Computed values

compound	symmetry	theory	bulk elastic modulus [GPa]
AlAu<sub>5</sub>Mg	P4/mmm, No. 123	r2SCAN	122
B<sub>3</sub>NdO<sub>6</sub>	C2/c, No. 15	r2SCAN	136
B<sub>7</sub>FeSc<sub>3</sub>	Cmcm, No. 63	r2SCAN	200
RhIr(BO3)2	R-3	r2SCAN	237
Ba<sub>2</sub>Ir<sub>3</sub>	Cmce, No. 64	r2SCAN	78
Ag4SbS5	I4/m	r2SCAN	72
PtScSi<sub>3</sub>	P2/m, No. 10	r2SCAN	132
CuHf<sub>2</sub>Sb<sub>3</sub>	P-4m2, No. 115	r2SCAN	102
CFe<sub>2</sub>Ge<sub>2</sub>LaSc	Cm, No. 8	r2SCAN	96
ordered Sc<sub>2</sub>Se<sub>2.5</sub>S<sub>0.5</sub>	C2/m, No. 12	r2SCAN	52
NiRhSr	Imma, No. 74	r2SCAN	98
AuBa<sub>2</sub>O<sub>6</sub>Y	Fm-3m, No. 225	r2SCAN	142
PtRh<sub>2</sub>Y<sub>3</sub>	P4/mmm, No. 123	r2SCAN	118
TiTe5	Cmcm	r2SCAN+rVV10	26
Ir2Pt	I4/mmm	r2SCAN	332
Ca<sub>2</sub>InRh<sub>2</sub>	C2/c, No. 15	r2SCAN	71
S<sub>2</sub>Si	P2<sub>1</sub>/c, No. 14	r2SCAN+rVV10	16
Ga<sub>3</sub>RhSc<sub>4</sub>	P4/mmm, No. 123	r2SCAN	96
P<sub>3</sub>Sc<sub>2</sub>Y	Immm, No. 71	r2SCAN	97
As<sub>2</sub>S<sub>4</sub>Sr	P1, No. 1	r2SCAN+rVV10	25
Y6Rh2AuTe3	C2/m	r2SCAN+rVV10	69
ZrIrSi	P-62m	r2SCAN	222
MnS<sub>4</sub>Ta	P2/m, No. 10	r2SCAN+rVV10	36
Ga<sub>2</sub>Pd<sub>5</sub>Sr	Immm, No. 71	r2SCAN	111